Formula  Case  Functional  Result
R3c-LiNb0.136Ta0.864O3, 180° wall on (11-20)  the Y wall, one random arrangement of 220 sites  r2SCAN+rVV10  lav(Li), domain interior 2.142 Å; lav(Ta), domain interior 1.990 Å; lav(Nb), domain interior 1.995 Å; mean bond distance around Li atoms at the domain wall 2.159 Å; mean bond distance around Ta atoms at the domain wall 1.983 Å; mean bond distance around Nb atoms at the domain wall 1.987 Å
R3c-LiNb0.500Ta0.500O3, 180° wall on (11-20)  the Y wall, one random arrangement of 220 sites  r2SCAN+rVV10  lav(Li), domain interior 2.137 Å; lav(Nb), domain interior 1.998 Å; lav(Ta), domain interior 1.993 Å; mean bond distance around Li atoms at the domain wall 2.152 Å; mean bond distance around Nb atoms at the domain wall 1.989 Å; mean bond distance around Ta atoms at the domain wall 1.985 Å